{"formula": "cubic InNi₄Mg", "sg": "F4̄3m", "case": "element: H", "xc": "PBE", "mean hydrogen binding energy in the H-filled host [eV]": 0.09}